{"compound": "ordered Hf0.25Zr0.75O2", "space_group": "I-42m", "method": "DFT-PBE", "remark": "doubtful", "hole effective mass (harmonic mean over directions) [m₀]": 1.562}
{"compound": "NiAs-type nickel selenide", "system": "+1% biaxial strain in the (0001) plane", "method": "PET-OMat-S (machine-learned potential)", "energy relative to the unstrained structure [meV atom⁻¹]": 1.569, "mean in-plane stress σ_∥ (positive = tensile) [GPa]": 1.630}
{"compound": "titanium molybdenum selenide TiMoSe4", "space_group": "Pmma", "system": "at 1 GPa", "method": "PBE+D3(BJ)", "D(E) averaged from about 0.4 eV below to about 0.4 eV above E_F [states/eV per atom]": 0.601}
{"compound": "In3GaSe2S2", "space_group": "P3m1", "system": "+3% biaxial strain in the (0001) plane, other dimensions held", "method": "PBE+D3(BJ)", "energy relative to the unstrained structure [meV atom⁻¹]": 13.19, "mean in-plane stress σ_∥ (positive = tensile) [GPa]": 2.539}
{"compound": "tantalum hafnium tungsten carbide TaHfWC3", "space_group": "I4mm", "method": "rev-vdW-DF2", "remark": "doubtful: it includes the strain energy of another functional's geometry", "formation enthalpy [eV atom⁻¹]": -0.53}
{"compound": "Ag2S", "space_group": "Cmcm", "system": "-0.5% biaxial strain in the (001) plane", "method": "DFT-PBEsol", "lowest optical phonon frequency at Γ (imaginary shown as negative) [cm-1]": 29.55}
{"compound": "ordered Hf0.5Ti0.5VO4", "space_group": "C222", "method": "vdW-DF-cx", "remark": "doubtful: it includes the strain energy of another functional's geometry", "formation enthalpy [eV atom⁻¹]": -2.98}
{"compound": "Nb-Mn-Ir-Ni compound NbMnIrNi", "space_group": "Pmm2", "system": "+0.5% uniaxial strain along [100]", "method": "MACE-MPA-0 (machine-learned potential)", "V/N [Å3/atom]": 14.3}